First-principles data

We ran r2SCAN on the (110) surface plane of orthorhombic Al2SrSiO3N2 in P212121 and found that its surface energy is 1.51 J/m2.
We ran r2SCAN on tetragonal strontium manganese ruthenium oxide (Sr10MnRu4O20) in I4/mmm and found that its volume is 13.6 Å³/atom.
When Ag16HfSn7Te16Se8 in Pm is calculated with r²SCAN+rVV10, the bulk modulus is 45 GPa.
We ran r2SCAN on Zr2V2C3 in Pm and found that its bulk modulus is 210 GPa.